Computed values

Compound & Symmetry & Functional & Volume per atom [Å^3/atom] \\
\hline
CaZnGeAs2 & P-6m2 & r²SCAN+rVV10 & 24.9 \\